Calculated properties

When a Zn atom (with a share of the trapped electrons; neighbours O at 2.03, 2.03 and 2.30 Å; nearest metal Ga at 2.55 Å; 5.51 Å from the defect) at interstitial H (charge -1; as a hydroxyl; nearest metals Zn at 2.5 Å, Zn at 2.5 Å, Ga at 2.7 Å, In at 2.9 Å and Ga at 3.0 Å) in InGaZnO4 in the amorphous state is calculated with HSE06 on r²SCAN geometries (remark: such values missed their lab check; a learned potential made the glass; it may ionize in a larger cell; metals trap two of the electrons, and in HSE06 such forms are almost never as stable as charge +1; the sign means little, as η is near 1), the ⁶⁷Zn C_Q is -19.3 MHz and the EFG tensor asymmetry is 0.87.